Simulation summary

NiGa2TeO6 (space group C2/c) by r2SCAN+U → magnitude of the Ni spin magnetic moment with spin-orbit coupling 1.70 Bohr magnetons
CsAcVS₄ (space group P2₁/m) by r2SCAN+rVV10 → magnitude of the V spin magnetic moment with spin-orbit coupling 0.83 Bohr magnetons
Sc12HfAl3 (space group P4/mmm) by r²SCAN → magnitude of the Hf spin magnetic moment with spin-orbit coupling 0.20 Bohr magnetons, total spin magnetic moment with spin-orbit coupling 2.74 μB per formula unit
V2MnIr2CuAl2 (space group P-4m2) by r²SCAN → magnitude of the Mn spin magnetic moment with spin-orbit coupling 3.22 Bohr magnetons
Ba₂MnIrO₆ (space group Fm3̄m) by r2SCAN+U → magnitude of the Mn spin magnetic moment with spin-orbit coupling 4.12 Bohr magnetons, magnitude of the Ir spin magnetic moment with spin-orbit coupling 1.00 Bohr magnetons, magnitude of the O spin magnetic moment with spin-orbit coupling 0.15 Bohr magnetons, total spin magnetic moment with spin-orbit coupling 2.15 μB per formula unit
LiNpSe₂ (space group R3̄m) by r²SCAN → magnitude of the Np spin magnetic moment with spin-orbit coupling 3.60 Bohr magnetons, total spin magnetic moment with spin-orbit coupling 3.88 μB per formula unit
Ba₂NpO₃N (space group Immm) by r²SCAN → magnitude of the Np spin magnetic moment with spin-orbit coupling 1.78 Bohr magnetons
SrNpVO₆ (space group P312) by r2SCAN+U → magnitude of the Np spin magnetic moment with spin-orbit coupling 1.10 Bohr magnetons, magnitude of the V spin magnetic moment with spin-orbit coupling 0.75 Bohr magnetons, total spin magnetic moment with spin-orbit coupling 1.93 μB per formula unit
Na₄EuSi₂Po₆ (space group C2) by r2SCAN+rVV10 → magnitude of the Eu spin magnetic moment with spin-orbit coupling 6.90 Bohr magnetons, total spin magnetic moment with spin-orbit coupling 6.99 μB per formula unit
Rb₂InPuO₆ (space group Fm3̄m) by r²SCAN → magnitude of the Pu spin magnetic moment with spin-orbit coupling 1.10 Bohr magnetons
UCoGa₅ (space group P4/mmm) by r²SCAN → magnitude of the U spin magnetic moment with spin-orbit coupling 1.99 Bohr magnetons, magnitude of the Co spin magnetic moment with spin-orbit coupling 0.70 Bohr magnetons
NbV2Sn (space group P4/mmm) by r²SCAN → magnitude of the V spin magnetic moment with spin-orbit coupling 1.50 Bohr magnetons
CaCuPu2O8 (space group Cmmm) by r2SCAN+U → magnitude of the Cu spin magnetic moment with spin-orbit coupling 0.63 Bohr magnetons, magnitude of the Pu spin magnetic moment with spin-orbit coupling 1.76 Bohr magnetons
RbCr₃Te₅ (space group C2/m) by r2SCAN+rVV10 → magnitude of the Cr spin magnetic moment with spin-orbit coupling 3.16 Bohr magnetons, total spin magnetic moment with spin-orbit coupling 3.02 μB per formula unit
NiNp₃O₁₀ (space group P1̄) by r²SCAN → magnitude of the Ni spin magnetic moment with spin-orbit coupling 1.56 Bohr magnetons
Tl₂CuPdF₆ (space group I4/mmm) by r2SCAN+U → magnitude of the Cu spin magnetic moment with spin-orbit coupling 0.75 Bohr magnetons, magnitude of the Pd spin magnetic moment with spin-orbit coupling 1.33 Bohr magnetons
Ca₂TiPd₃Sb₄ (space group P4̄m2) by r²SCAN → magnitude of the Ti spin magnetic moment with spin-orbit coupling 0.59 Bohr magnetons
NaVI4 (space group P-1) by r2SCAN+U+rVV10 → magnitude of the V spin magnetic moment with spin-orbit coupling 2.08 Bohr magnetons, total spin magnetic moment with spin-orbit coupling 2.01 μB per formula unit
TlOsOCl₄ (space group C2/m) by r2SCAN+rVV10 → magnitude of the Os spin magnetic moment with spin-orbit coupling 0.68 Bohr magnetons
Gd₈Sn₃O₈ (space group C2/m) by r²SCAN → magnitude of the Gd spin magnetic moment with spin-orbit coupling 6.80 Bohr magnetons
UNp₂HfN₄ (space group P2/m) by r²SCAN → magnitude of the U spin magnetic moment with spin-orbit coupling 0.62 Bohr magnetons
PbGd2I2 (space group P-3m1) by r2SCAN+rVV10 → magnitude of the Gd spin magnetic moment with spin-orbit coupling 7.08 Bohr magnetons
Rb2AuPuO6 (space group I4/mmm) by r2SCAN+U → magnitude of the Pu spin magnetic moment with spin-orbit coupling 0.95 Bohr magnetons
RbPuF₆ (space group R3̄) by r2SCAN+U → magnitude of the Pu spin magnetic moment with spin-orbit coupling 2.52 Bohr magnetons, total spin magnetic moment with spin-orbit coupling 2.85 μB per formula unit